Computed values

harmonic transition-state theory on r2SCAN+rVV10//rev-vdW-DF2 predicts that the reaction CH3CH2OH* → CH3CHOH* + H* on Rh(111) precovered with 9.9 F per nm² (1.01 nm² cell) (remark: the same calculation in rev-vdW-DF2 missed its lab check on clean surfaces' barriers; the slab's lower magnetic state isn't used) has a log10 k_fwd (s⁻¹) at 200 °C of 4.8, a log10 k_fwd (s⁻¹) at 300 °C of 6.1 and a log10 k_fwd (s⁻¹) at 400 °C of 7.1.
PBEsol predicts that the band of the symmetric N-C stretch of CH3 bonded to N (one mode per cell) at the reacting site after the step O-H* + SiMe2(NMe2)2 → O-SiMe2(NMe2)* + HNMe2 on hydroxylated monoclinic HfO2(-111), with 2.3 terminal OH and 2.3 bridging OH per nm² (1.3 nm² cell) (remark: the product may have lower forms) has a mean bond length ⟨r⟩ of the stretching bonds of 1.480 Å.
DD-PBE0 on HSE06 geometries gives Nb substituting for Al in alpha-Al2O3 (charge 0, spin 1, about C3 symmetry, nucleus: Al with 6 O at 1.84 to 1.97 Å, 2.86 Å from the atom with the most spin, mean of 3 alike) an e²qQ/h of ²⁷Al of -2.19 MHz and a Voronoi spin population of the atom of 0.004 electrons.
HISS predicts that interstitial H in amorphous In-Mg oxide (In:Mg = 5:1) (Fermi level at the conduction band minimum, against ½H2) (remark: a learned potential made the glass; the activation energy is too high, to judge by measurements on In-Ga-Zn oxides) has a std. dev. over samples of the combined lowest formation energy and long-range migration barrier, charge +1 of 0.18 eV.
rev-vdW-DF2 gives SiH2Cl2(ads) → SiH2Cl(ads) + Cl(ads) on NbSi2(10-12) (Si termination, F precoverage 16.3 nm⁻²) (1.53 nm² cell) (remark: this method missed its lab check on clean surfaces' barriers; the layer has a lower arrangement that the search missed; the barrier may be far too high, as the path may not begin at the reactant's lowest pose; the surface itself rearranges; counts from the reactant's rearranged layer; the top may be too high, as its layer is in a higher form than the reactant's; may include a further rebuilding of the surface; it binds differently on the clean surface) a ΔE_TS relative to the clean surface (gas-phase reference for both) of 5.80 eV.
r2SCAN+rVV10 predicts that the band of the Si-O stretch of O bonded to C and Si (mixed with the symmetric Si-O stretch of O bonded to two Si; O-C stretch of CH3 bonded to O; 2 modes per cell) at the reacting site after the step O-H* + Si(nPr)(OMe)3 → O-Si(OMe)3* + C3H8 on a-SiO2 surface at a coverage of 4.1 OH/nm² (1.5 nm² cell) (remark: not checked against measurements; one small patch, and a learned potential made the glass; the product may have lower forms) has an infrared intensity per cell for polarization perpendicular to the surface of 18 km/mol.
PBE0-D3(BJ)//ωB97X-D3(BJ) predicts that the reactant complex of the gas-phase abstraction Ti(CH3CH(CH3)O)4 + OH → Ti(CH3CH(CH3)O)3(CH3C(CH3)O) + H2O (doublet) (remark: not checked against measurements) has an enthalpy change from the free reactants at 298 K of -30.0 kJ/mol.
PBEsol ΔSCF on r2SCAN+rVV10 geometries gives a C atom (in C2H6Al; bonded to 3 H and Al, and to W of the surface) of the adsorbed product of the step AlHMe2 → AlMe2* + H* on bare W(110) (coverage 0.88 per nm²) (remark: its lab check passed, but had no case like this; the product may have lower forms) a C 1s core-level binding energy relative to E_F (calibrated against one experimental peak) of 283.49 eV.
r2SCAN gives an O atom (bonded to 3 Ga; 3.08 Å from the defect) at an O vacancy with two H 3.5 and 4.1 Å away (charge 0; as two H on metals; the missing O was bonded to 1 In and 2 Ga; the metals nearest to the vacant site are Ga at 2.0 Å, In at 2.0 Å, Ga at 2.3 Å, In at 3.0 Å and In at 3.5 Å) in amorphous In-Ga oxide (In:Ga = 1:2) (remark: not checked against measurements; a learned potential made the glass; with the core hole its sign may differ) an initial-state ΔBE(O 1s) vs. the O mean in the defect-free film of 0.03 eV and an O 1s binding energy shift without final-state effects, relative to the same atom in the absence of the defect of -0.01 eV.
RPBE at r2SCAN's lattice predicts that Ge substituting for Al next to H at an interstitial site in 2H-AlN (charge 0, Cs symmetry, local vibrational mode: the 3rd highest of 3) has a harmonic frequency of 1327 cm-1.
PBEsol (partly with r2SCAN force constants) + T-matrix and Boltzmann transport predicts that Pd substituting for Mg in rock-salt MgO (neutral, 2 unpaired electrons) (remark: the same calculation in r2SCAN missed its lab check; leaves out scattering by the defect's spin or reorientation) has a 300 K lattice thermal conductivity at a defect density of 1E17 cm-3 of 54.2 W/(m K), a phonon heat conductivity for 1 × 10¹⁸ defects per cubic centimetre at 300 K of 53.9 W/(m K), a 300 K lattice thermal conductivity at a defect density of 1E19 cm-3 of 51.8 W/(m K), a lattice heat conductivity for 1 × 10²⁰ defects per cubic centimetre at 300 K of 41.2 W/(m K) and a κ_L at 300 K with 1 × 10²¹ defects/cm³ of 19.8 W/(m K).
HISS predicts that Ge on Ti's site in anatase TiO2 in I41/amd (net spin 1 μB at charge +1 and 0 μB at charge 0) (remark: such values missed their lab check) has an E_em for electron capture at q = +1 (vertical, if radiative) of 1.58 eV.
HSE06 predicts that an O vacancy near the interface of Hf0.5Zr0.5O2/SiO2 on Si(001) (0.2 Å into the Si from interface 4, the lower (001) face of Si against SiO2, at a site bonded to 2 Si) (remark: one site in one model; this method missed its lab check) has an A_iso(29Si) of the atom with the highest spin population, q = -1 of -406.7 MHz.
optB88-vdW//rev-vdW-DF2 predicts that the reaction Ru(C2H5)Cp(CO)2* + O* → Ru(C2H5)Cp(CO)* + CO2* on Ru(10-11) (remark: this method puts whole depositions too far uphill; a bond is so stretched that an adsorbate may be little more than its pieces) has a reaction energy with each species adsorbed separately of 0.06 eV.
r2SCAN + Boltzmann transport with a constant relaxation time gives Lu7Pd2Te2 in Imm2 (r2SCAN structure, axes a < c < b) (remark: this method missed its lab check on Hall coefficients for a constant mean free path; so anisotropic that a polycrystal's value can lie far from the mean) an ordinary Hall coefficient for B ∥ a and ω_cτ ≪ 1 at 295 K (R_H < 0 for electrons) of 0.374 ×10⁻¹⁰ m³/C, an ordinary Hall coefficient for B ∥ b and ω_cτ ≪ 1 at 295 K (R_H < 0 for electrons) of -4.03 ×10⁻¹⁰ m³/C, a low-field ordinary Hall coefficient R_H at 295 K for B ∥ c of -2.83 ×10⁻¹⁰ m³/C and a directional mean of the ordinary Hall coefficient for ω_cτ ≪ 1 at 295 K (R_H < 0 for electrons) of -2.16 ×10⁻¹⁰ m³/C.
r2SCAN on HSE06 geometries gives N substituting for O next to Y substituting for Hf in HfSiO4 in I4_1/amd (charge 0, spin 1, about Cs symmetry, nucleus: N with 1 Si at 1.77 Å, 1 Hf at 2.23 Å and 1 Y at 2.68 Å, part of the defect and with the most spin) an e²Qq/h (¹⁴N) of -5.08 MHz and a Voronoi spin population of the atom of 1.629 electrons.